Calculated properties

compound & case & method & remark & result \\
\hline
CH₃CH₂I* → CH₂CH₂I* + H* over Mo(110) carrying 1.1 PhMe/nm² & lateral cell area: 1.75 nm² & harmonic transition-state theory on r²SCAN+rVV10//rev-vdW-DF2 & the same calculation in rev-vdW-DF2 missed its lab check on clean surfaces' barriers; the path may rise further; only an estimate, as no saddle converged; further bonds break past the saddle & 200 °C forward rate constant, log10(k/s⁻¹) 11.5; 300 °C forward rate constant, log10(k/s⁻¹) 11.6; 400 °C forward rate constant, log10(k/s⁻¹) 11.7 \\
H₂O* → OH* + H* on Rh(211) precovered with 5.6 Cl/nm² & lateral cell area: 1.07 nm² & harmonic transition-state theory on optB88-vdW//rev-vdW-DF2 & the same calculation in rev-vdW-DF2 missed its lab check on clean surfaces' barriers & 200 °C forward rate constant, log10(k/s⁻¹) 2.6; 300 °C forward rate constant, log10(k/s⁻¹) 4.4; 400 °C forward rate constant, log10(k/s⁻¹) 5.6; 300 °C reverse rate constant per site at unit coverages, log10(k/s⁻¹) 7.8; decadic logarithm of the reactive sticking coefficient at 300 °C in the absence of blocking by the layer -5.4 \\